Calculated properties

compound  symmetry  case  theory  remark  calculated bandgap energy [eV]
AuAsTe4  C2/m  -  PBEsol  -  0.00
CaRu2BSnSi  P4mm  -  HSE06  -  0.00
VP4  C2/m  -  optB86b-vdW  -  0.00
NbVC(010) surface  C2/m  6.0 Å thick film  HISS  -  0.00
NbNiAs  -  (100) thin film, approximately 9 Å thick  HSE06  -  0.00
HgGe2S2(11-20) surface  R-3m  3.6 Å thick film  HSE06  -  0.83
InSn2Sb(110) surface  I-42d  7.0 Å thick film  HSE06  -  0.00
MgNiGa  P-62m  -  WC  -  0.00
Co5Ni4Ag3  Cm  -  PBEsol  -  0.00
Ga2BAs3  I-4m2  -  PBEsol  -  0.48
Ba2CdB2O6  C2/m  -  HSE06  -  4.99
TiPdNiGa(110) surface  F-43m  6.4 Å thick film  MVS  -  0.00
CaAl2Se4(100) surface  I422  7.4 Å thick film  GW (G0W0 from r2SCAN)  -  5.04
double perovskite Sc2MnNiO6(010) surface  -  10.7 Å thick film  HSE06  not the ground state  2.71
K3H2F  Immm  (100) surface, 3.9 Å film  HISS  -  4.09
MgZn2P2  -  (11-20) thin film, around 8 Å in thickness, indices relative to the ordered structure's axes, outermost Zn exchanged for Cd  HISS+SOC  -  1.29
NbW3C4  Fmm2  -  HSE12  -  0.00
CaZrP(001) surface  P4/nmm  7.7 Å thick film  PBEsol  -  0.00
Al6PAs5(100) surface  C2  6.0 Å thick film  HSE06  -  1.04
RuAgO4  P-1  -  r2SCAN+D3(BJ)-ATM  -  0.00
Y2Se2Te(100) surface  Immm  8.4 Å thick film  HSE12  -  2.14
Ir5RhPt2Al8  Fmmm  -  HSE06  -  0.00
EuZn2Ga2  P4/nmm  -  HISS  -  0.00
MgYNi2Si2(10-10) surface  P-3m1  17.4 Å thick film  SCAN+rVV10  -  0.00